Simulation summary

Sr3Al2Sn1.5Si0.5 [Immm, #71], disordered solid solution / r²SCAN / mixing energy: 6.2 meV/atom / interaction parameter: 0.116 eV per shared site / density: 3.90 g/cm³ / volume above Vegard's law: 0.1 %